compound  case  theory  remark  isotropic ⁶⁷Zn hyperfine coupling [MHz]  principal ⁶⁷Zn hyperfine value (smallest in size) [MHz]  principal ⁶⁷Zn hyperfine value (middle in size) [MHz]  principal ⁶⁷Zn hyperfine value (largest in size) [MHz]
amorphous 1:3:2 indium-gallium-zinc oxide  Zn atom (neighbours O at 1.91, 1.93, 1.99 and 2.00 Å; nearest metal Zn at 2.74 Å; 4.83 Å from the defect) at an O vacancy (charge +1; the missing O was bonded to 2 Ga and 1 Zn; nearest metals Ga at 1.6 Å, Ga at 1.9 Å, Zn at 2.1 Å, Zn at 3.8 Å and Ga at 3.8 Å)  HSE06 on r²SCAN geometries  not checked against measurements; a learned potential made the glass; the isotropic part lacks core polarization; this form is never the stable one in HSE06  11.6  11.0  11.3  12.7
amorphous 2:1:2 indium-gallium-zinc oxide  Zn atom (neighbours O at 1.91, 1.93 and 1.95 Å; nearest metal Zn at 2.88 Å; 2.29 Å from the defect) at an O vacancy (charge +1; the missing O was bonded to 2 In and 1 Zn; nearest metals In at 2.0 Å, In at 2.1 Å, Zn at 2.3 Å, Zn at 2.9 Å and Ga at 3.6 Å)  LAK on r²SCAN geometries  not checked against measurements; a learned potential made the glass; it may ionize in a larger cell; the isotropic part lacks core polarization; this form is never the stable one in HSE06  29.0  25.6  25.9  35.6
amorphous In-Zn oxide (In:Zn = 1:5)  Zn atom (neighbours O at 1.93, 1.96, 1.97 and 2.02 Å; nearest metal Zn at 2.97 Å; 2.41 Å from the defect) at interstitial H (charge 0; as H on metal; nearest metals Zn at 1.7 Å, Zn at 1.7 Å, Zn at 2.4 Å, Zn at 2.5 Å and Zn at 2.9 Å)  r²SCAN  a learned potential made the glass; the structure isn't a minimum in HSE06; the isotropic part lacks core polarization; this form is never the stable one in HSE06  -9.1  -8.2  -8.4  -10.6
amorphous 1:2:1 indium-gallium-zinc oxide  Zn atom (neighbours O at 1.94, 1.97, 2.01 and 2.05 Å; nearest metal In at 2.96 Å; 4.78 Å from the defect) at an O vacancy holding two H (charge +1; as H2; the missing O was bonded to 1 In, 1 Ga and 1 Zn; nearest metals Ga at 2.0 Å, Zn at 2.0 Å, In at 2.9 Å, Ga at 3.1 Å and Ga at 3.2 Å)  HSE06 on r²SCAN geometries  not checked against measurements; a learned potential made the glass; the isotropic part lacks core polarization; this form is never the stable one in HSE06  10.8  10.2  10.5  11.8
amorphous InGaZnO4 of low density (4.75 g/cm³)  Zn atom (neighbours O at 1.86, 1.95, 2.00 and 2.18 Å; nearest metal Ga at 2.86 Å; 4.53 Å from the defect) at interstitial H (charge 0; as H on metal; nearest metals Zn at 1.6 Å, In at 2.1 Å, Zn at 3.2 Å, In at 3.5 Å and Ga at 3.6 Å)  LAK on r²SCAN geometries  a learned potential made the glass; the structure isn't a minimum in HSE06; the isotropic part lacks core polarization; this form is never the stable one in HSE06  -4.5  -1.6  -4.6  -7.2
amorphous Ga-Zn oxide (Ga:Zn = 1:5)  Zn atom (neighbours O at 1.87, 1.94 and 2.02 Å; nearest metal Zn at 2.65 Å; 2.05 Å from the defect) at an O vacancy (charge +1; the missing O was bonded to 1 Ga and 3 Zn; nearest metals Zn at 1.4 Å, Zn at 2.1 Å, Zn at 2.2 Å, Ga at 2.3 Å and Zn at 3.4 Å)  r²SCAN  not checked against measurements; a learned potential made the glass; the isotropic part lacks core polarization; this form is never the stable one in HSE06  173  161  164  194
amorphous ternary oxide containing gallium and zinc in a mole ratio of 1 to 2  Zn atom (neighbours O at 1.88, 1.95, 2.00 and 2.02 Å; nearest metal Ga at 2.56 Å; 3.62 Å from the defect) at an O vacancy holding one H (charge 0; as H on metal; the missing O was bonded to 1 Ga and 2 Zn; nearest metals Zn at 1.4 Å, Zn at 2.0 Å, Ga at 2.6 Å, Ga at 3.2 Å and Zn at 3.5 Å)  HSE06 on r²SCAN geometries  not checked against measurements; a learned potential made the glass; the isotropic part lacks core polarization; this form is never the stable one in HSE06  -5.9  -5.8  -5.8  -6.3
amorphous Ga-Zn oxide (Ga:Zn = 1:1)  Zn atom (neighbours O at 1.88, 1.99 and 2.38 Å; nearest metal Ga at 3.11 Å; 1.89 Å from the defect) with the most spin in its sphere at an O vacancy (charge +1; the missing O was bonded to 1 Ga and 3 Zn; nearest metals Zn at 1.9 Å, Zn at 2.0 Å, Zn at 2.1 Å, Ga at 2.1 Å and Ga at 3.2 Å)  r²SCAN  not checked against measurements; a learned potential made the glass; the isotropic part lacks core polarization; this form is never the stable one in HSE06  376  366  368  392
amorphous ternary oxide containing indium and zinc in a mole ratio of 1 to 3  Zn atom (neighbours O at 1.95, 1.98 and 2.01 Å; H at 1.78 and 1.86 Å; nearest metal Zn at 2.94 Å; 1.78 Å from the defect) at an O vacancy holding two H (charge +1; as two H on metals; the missing O was bonded to 1 In and 3 Zn; nearest metals Zn at 1.9 Å, Zn at 2.1 Å, Zn at 2.2 Å, In at 2.4 Å and Zn at 3.0 Å)  LAK on r²SCAN geometries  a learned potential made the glass; the structure isn't a minimum in HSE06; the isotropic part lacks core polarization; this form is never the stable one in HSE06  -28.6  -16.6  -28.0  -41.0
amorphous In-Zn oxide (In:Zn = 1:2)  Zn atom (neighbours O at 1.92, 1.93 and 1.98 Å; nearest metal Zn at 2.72 Å; 2.02 Å from the defect) at an O vacancy (charge +1; the missing O was bonded to 4 Zn; nearest metals Zn at 1.9 Å, Zn at 1.9 Å, Zn at 2.0 Å, Zn at 2.4 Å and Zn at 3.4 Å)  LAK on r²SCAN geometries  not checked against measurements; a learned potential made the glass; it may ionize in a larger cell; the isotropic part lacks core polarization; this form is never the stable one in HSE06  121  113  115  136
amorphous 2:1:3 indium-gallium-zinc oxide  Zn atom (neighbours O at 1.99, 2.00, 2.07, 2.12 and 2.16 Å; nearest metal Zn at 3.03 Å; 4.48 Å from the defect) at interstitial H (charge 0; as H on metal; nearest metals Zn at 1.7 Å, Zn at 1.7 Å, Zn at 2.6 Å, Zn at 2.8 Å and Zn at 3.1 Å)  HSE06 on r²SCAN geometries  a learned potential made the glass; the isotropic part lacks core polarization; this form is never the stable one in HSE06  -11.3  -10.3  -10.6  -13.0
amorphous Ga-Zn oxide (Ga:Zn = 5:1)  Zn atom (neighbours O at 1.86, 1.89 and 1.91 Å; nearest metal Zn at 2.89 Å; 1.98 Å from the defect) at an O vacancy (charge +1; the missing O was bonded to 2 Ga and 2 Zn; nearest metals Ga at 1.8 Å, Zn at 2.0 Å, Zn at 2.2 Å, Ga at 2.3 Å and Ga at 3.2 Å)  r²SCAN  not checked against measurements; a learned potential made the glass; the isotropic part lacks core polarization; this form is never the stable one in HSE06  16.3  9.8  13.0  26.2
amorphous In-Ga-Zn oxide (In:Ga:Zn = 3:1:2)  Zn atom (neighbours O at 1.94, 2.01, 2.02 and 2.15 Å; nearest metal In at 3.02 Å; 2.1 Å from the defect) at an O vacancy (charge +1; the missing O was bonded to 1 In, 2 Ga and 1 Zn; nearest metals In at 1.8 Å, Ga at 2.1 Å, Zn at 2.1 Å, Ga at 2.2 Å and In at 3.8 Å)  HSE06 on r²SCAN geometries  not checked against measurements; a learned potential made the glass; it may ionize in a larger cell; the isotropic part lacks core polarization; this form is never the stable one in HSE06  15.9  14.7  15.2  17.8
amorphous 1:1:4 indium-gallium-zinc oxide  Zn atom (neighbours O at 1.91, 1.94, 1.97 and 2.08 Å; nearest metal Zn at 2.92 Å; 3.63 Å from the defect) at interstitial H (charge 0; as H on metal; nearest metals Zn at 1.8 Å, Zn at 1.9 Å, Zn at 2.9 Å, Zn at 2.9 Å and Ga at 3.2 Å)  LAK on r²SCAN geometries  a learned potential made the glass; the isotropic part lacks core polarization; this form is never the stable one in HSE06  -4.7  -1.9  -5.4  -6.8
amorphous 1:3:6 indium-gallium-zinc oxide  Zn atom (neighbours O at 1.92, 2.03 and 2.06 Å; H at 1.70 Å; nearest metal Zn at 3.16 Å; 1.7 Å from the defect) at an O vacancy holding one H (charge 0; as H on metal; the missing O was bonded to 4 Zn; nearest metals Zn at 2.0 Å, Zn at 2.0 Å, Zn at 2.0 Å, Zn at 2.2 Å and Zn at 3.2 Å)  LAK on r²SCAN geometries  not checked against measurements; a learned potential made the glass; it may ionize in a larger cell; the isotropic part lacks core polarization; this form is never the stable one in HSE06  28.7  26.5  26.7  32.8
amorphous Ga-Zn oxide (Ga:Zn = 2:1)  Zn atom (neighbours O at 1.93, 1.94, 1.96 and 1.99 Å; nearest metal Ga at 3.02 Å; 4.93 Å from the defect) at an O vacancy (charge +1; the missing O was bonded to 2 Ga and 2 Zn; nearest metals Ga at 2.2 Å, Ga at 2.3 Å, Zn at 2.4 Å, Zn at 2.6 Å and Ga at 3.5 Å)  r²SCAN  not checked against measurements; a learned potential made the glass; the isotropic part lacks core polarization; this form is never the stable one in HSE06  9.9  9.3  9.4  11.0
amorphous 4:2:3 indium-gallium-zinc oxide  Zn atom (neighbours O at 1.88, 1.99, 2.02 and 2.13 Å; nearest metal Zn at 2.79 Å; 4.58 Å from the defect) at an O vacancy (charge +1; the missing O was bonded to 2 In and 1 Zn; nearest metals In at 2.0 Å, Zn at 2.1 Å, In at 2.2 Å, Ga at 3.5 Å and In at 3.5 Å)  r²SCAN  not checked against measurements; a learned potential made the glass; it may ionize in a larger cell; the isotropic part lacks core polarization; this form is never the stable one in HSE06  26.5  25.4  25.6  28.4
amorphous In-Ga-Zn oxide (In:Ga:Zn = 2:1:1)  Zn atom (neighbours O at 1.92, 1.93 and 2.19 Å; H at 1.63 and 1.68 Å; nearest metal Zn at 2.80 Å; 1.63 Å from the defect) at an O vacancy holding two H (charge +1; as two H on metals; the missing O was bonded to 1 In, 1 Ga and 1 Zn; nearest metals Zn at 1.7 Å, Ga at 2.0 Å, In at 2.3 Å, Ga at 2.8 Å and Zn at 3.6 Å)  HSE06 on r²SCAN geometries  a learned potential made the glass; the structure isn't a minimum in HSE06; the isotropic part lacks core polarization; this form is never the stable one in HSE06  -39.9  -22.7  -38.7  -58.3